Calculated properties

[LAK on r2SCAN geometries] amorphous Ga-Zn oxide (Ga:Zn = 2:1), Zn atom (bonded to 4 O; 3.93 Å from the defect) at an O vacancy holding two H (charge +2; as one H on metal and a hydroxyl; the missing O was bonded to 2 Ga and 2 Zn; nearest metals Ga at 1.7 Å, Ga at 2.3 Å, Zn at 2.4 Å, Zn at 2.5 Å and Ga at 3.5 Å) (remark: such values missed their lab check; a learned potential made the glass): quadrupole coupling C_Q of ⁶⁷Zn = 20.8 MHz
[HSE06 on r2SCAN geometries] non-crystalline Ga-Zn oxide of metal composition Ga:Zn = 1:1, Zn atom (neighbours O at 2.07, 2.10, 2.10 and 2.27 Å; H at 1.66 Å; nearest metal Ga at 3.04 Å; 1.66 Å from the defect) at interstitial H (charge -1; as H on metal; nearest metals Zn at 1.7 Å, Zn at 1.7 Å, Ga at 3.1 Å, Ga at 3.2 Å and Ga at 3.4 Å) (remark: such values missed their lab check; a learned potential made the glass; usually not the lowest form at this charge): quadrupole coupling C_Q of ⁶⁷Zn = -13.3 MHz, field-gradient asymmetry η = 0.38
[r2SCAN] non-crystalline Ga-Zn oxide of metal composition Ga:Zn = 1:2, Zn atom (bonded to 4 O at 1.92 to 2.11 Å), non-defective cell, melt-quench realization 6 (remark: such values missed their lab check; a learned potential made the glass): quadrupole coupling C_Q of ⁶⁷Zn = -19.3 MHz, field-gradient asymmetry η = 0.89
[HSE06 on r2SCAN geometries] non-crystalline In-Zn oxide of metal composition In:Zn = 1:3, Zn atom (bonded to 4 O at 1.98 to 2.08 Å), non-defective cell, melt-quench realization 6 (remark: such values missed their lab check; a learned potential made the glass): quadrupole coupling C_Q of ⁶⁷Zn = 21.3 MHz
[r2SCAN] non-crystalline Ga-Zn oxide of metal composition Ga:Zn = 1:5, Zn atom (neighbours O at 1.91, 1.95 and 1.99 Å; H at 1.78 Å; nearest metal Zn at 2.88 Å; 1.78 Å from the defect) at an O vacancy holding one H (charge +1; as H on metal; the missing O was bonded to 4 Zn; nearest metals Zn at 1.6 Å, Zn at 2.0 Å, Zn at 2.1 Å, Zn at 2.9 Å and Zn at 3.5 Å) (remark: such values missed their lab check; a learned potential made the glass): quadrupole coupling C_Q of ⁶⁷Zn = -15.9 MHz, field-gradient asymmetry η = 0.83
[LAK on r2SCAN geometries] non-crystalline In-Zn oxide of metal composition In:Zn = 2:1, Zn atom (bonded to 4 O; 2.02 Å from the defect) at an O vacancy (charge +2; the missing O was bonded to 1 In and 3 Zn; nearest metals Zn at 1.8 Å, Zn at 2.0 Å, In at 2.7 Å, Zn at 2.7 Å and In at 3.3 Å) (remark: such values missed their lab check; a learned potential made the glass): quadrupole coupling C_Q of ⁶⁷Zn = 27.4 MHz
[HSE06 on r2SCAN geometries] amorphous In-Ga-Zn oxide (In:Ga:Zn = 1:1:4), Zn atom (bonded to 4 O at 1.90 to 2.13 Å), defect-free, quenched sample 5 (remark: such values missed their lab check; a learned potential made the glass): quadrupole coupling C_Q of ⁶⁷Zn = 46.7 MHz
[HSE06 on r2SCAN geometries] amorphous InGaZnO_x (In/Ga/Zn molar ratio 2/1/3), Zn atom (bonded to 4 O at 1.87 to 2.08 Å), non-defective cell, melt-quench realization 4 (remark: such values missed their lab check; a learned potential made the glass; the sign means little, as η is near 1): quadrupole coupling C_Q of ⁶⁷Zn = -27.9 MHz
[HSE06 on r2SCAN geometries] non-crystalline In-Zn oxide of metal composition In:Zn = 1:2, Zn atom (bonded to 4 O at 1.89 to 2.12 Å), non-defective cell, melt-quench realization 5 (remark: such values missed their lab check; a learned potential made the glass): quadrupole coupling C_Q of ⁶⁷Zn = -14.7 MHz
[LAK on r2SCAN geometries] amorphous InGaZnO4, Zn atom (bonded to 5 O; 3.61 Å from the defect) at an O vacancy holding one H (charge -1; as H on metal; the missing O was bonded to 1 In, 1 Ga and 1 Zn; nearest metals Zn at 1.7 Å, In at 1.9 Å, Ga at 2.3 Å, Ga at 2.6 Å and Ga at 3.1 Å) (remark: such values missed their lab check; a learned potential made the glass; it may ionize in a larger cell; metals trap two of the electrons, and in HSE06 such forms are almost never as stable as charge +1): quadrupole coupling C_Q of ⁶⁷Zn = -15.3 MHz
[HSE06 on r2SCAN geometries] amorphous InGaZnO_x (In/Ga/Zn molar ratio 1/3/6), Zn atom (bonded to 4 O at 1.94 to 2.09 Å), non-defective cell, melt-quench realization 5 (remark: such values missed their lab check; a learned potential made the glass): quadrupole coupling C_Q of ⁶⁷Zn = 17.0 MHz
[LAK on r2SCAN geometries] non-crystalline In-Zn oxide of metal composition In:Zn = 1:1, Zn atom (neighbours O at 1.91, 1.96 and 2.07 Å; H at 1.60 Å; nearest metal Zn at 2.82 Å; 1.6 Å from the defect) at an O vacancy with one H 2.3 Å away (charge -1; as H on metal; the missing O was bonded to 1 In and 3 Zn; the metals nearest to the vacant site are In at 1.5 Å, Zn at 1.7 Å, Zn at 1.9 Å, Zn at 2.4 Å and Zn at 3.4 Å) (remark: such values missed their lab check; a learned potential made the glass; it may ionize in a larger cell; metals trap two of the electrons, and in HSE06 such forms are almost never as stable as charge +1; the sign means little, as η is near 1): quadrupole coupling C_Q of ⁶⁷Zn = 23.3 MHz, field-gradient asymmetry η = 0.91
[HSE06 on r2SCAN geometries] amorphous InGaZnO_x (In/Ga/Zn molar ratio 3/1/1), Zn atom (neighbours O at 1.94, 2.01 and 2.05 Å; H at 1.64 Å; nearest metal In at 3.10 Å; 1.64 Å from the defect) at an O vacancy with one H 4.0 Å away (charge -1; as H on metal; the missing O was bonded to 2 In and 2 Zn; the metals nearest to the vacant site are Ga at 1.6 Å, In at 1.6 Å, Zn at 2.1 Å, Ga at 3.2 Å and Zn at 3.4 Å) (remark: such values missed their lab check; a learned potential made the glass; it may ionize in a larger cell; metals trap two of the electrons, and in HSE06 such forms are almost never as stable as charge +1; the sign means little, as η is near 1): quadrupole coupling C_Q of ⁶⁷Zn = 19.1 MHz, field-gradient asymmetry η = 0.98
[HSE06 on r2SCAN geometries] amorphous InGaZnO_x (In/Ga/Zn molar ratio 3/1/2), Zn atom (bonded to 4 O; 2.84 Å from the defect) at interstitial H (charge +1; as a hydroxyl; nearest metals Zn at 2.3 Å, Zn at 2.5 Å, Zn at 2.8 Å, Ga at 3.1 Å and Zn at 3.1 Å) (remark: such values missed their lab check; a learned potential made the glass): quadrupole coupling C_Q of ⁶⁷Zn = 13.1 MHz
[r2SCAN] amorphous In-Zn oxide (In:Zn = 1:5), Zn atom (bonded to 4 O at 1.92 to 2.02 Å) (the lower in coupling of 2 such), defect-free, quenched sample 5 (remark: such values missed their lab check; a learned potential made the glass): quadrupole coupling C_Q of ⁶⁷Zn = -17.8 MHz, field-gradient asymmetry η = 0.76
[r2SCAN] amorphous InGaZnO_x (In/Ga/Zn molar ratio 1/2/1), Zn atom (bonded to 4 O at 1.91 to 2.07 Å), non-defective cell, melt-quench realization 8 (remark: such values missed their lab check; a learned potential made the glass): quadrupole coupling C_Q of ⁶⁷Zn = 24.7 MHz, field-gradient asymmetry η = 0.49
[HSE06 on r2SCAN geometries] amorphous InGaZnO_x (In/Ga/Zn molar ratio 3/2/1), Zn atom (bonded to 5 O at 1.98 to 2.29 Å), non-defective cell, melt-quench realization 5 (remark: such values missed their lab check; a learned potential made the glass): quadrupole coupling C_Q of ⁶⁷Zn = -12.5 MHz
[r2SCAN] non-crystalline Ga-Zn oxide of metal composition Ga:Zn = 5:1, Zn atom (bonded to 5 O at 1.92 to 2.27 Å), non-defective cell, melt-quench realization 7 (remark: such values missed their lab check; a learned potential made the glass; the sign means little, as η is near 1): quadrupole coupling C_Q of ⁶⁷Zn = 16.2 MHz, field-gradient asymmetry η = 0.94
[HSE06 on r2SCAN geometries] amorphous InGaZnO_x (In/Ga/Zn molar ratio 5/1/3), Zn atom (bonded to 5 O; 3.78 Å from the defect) at interstitial H (charge -1; as H on metal; nearest metals Zn at 1.7 Å, In at 1.9 Å, Zn at 2.6 Å, In at 3.2 Å and In at 3.3 Å) (remark: such values missed their lab check; a learned potential made the glass; usually not the lowest form at this charge; includes a lasting rearrangement of the glass): quadrupole coupling C_Q of ⁶⁷Zn = -7.6 MHz
[HSE06 on r2SCAN geometries] amorphous InGaZnO_x (In/Ga/Zn molar ratio 1/3/2), Zn atom (bonded to 4 O; 3.86 Å from the defect) at an O vacancy holding one H (charge +1; as H on metal; the missing O was bonded to 2 Ga and 2 Zn; nearest metals Zn at 1.7 Å, Ga at 1.9 Å, Ga at 2.3 Å, Zn at 2.4 Å and Ga at 3.4 Å) (remark: such values missed their lab check; a learned potential made the glass): quadrupole coupling C_Q of ⁶⁷Zn = 37.5 MHz
[r2SCAN] amorphous InGaZnO_x (In/Ga/Zn molar ratio 5/1/6), Zn atom (bonded to 4 O; to 5 O without the defect; 2.26 Å from the defect) at interstitial H (charge -1; as a hydroxyl; nearest metals Zn at 2.3 Å, In at 2.5 Å, Ga at 2.8 Å, In at 3.0 Å and Zn at 3.2 Å) (remark: such values missed their lab check; a learned potential made the glass; it may ionize in a larger cell; metals trap two of the electrons, and in HSE06 such forms are almost never as stable as charge +1; includes a lasting rearrangement of the glass): quadrupole coupling C_Q of ⁶⁷Zn = 25.5 MHz, field-gradient asymmetry η = 0.21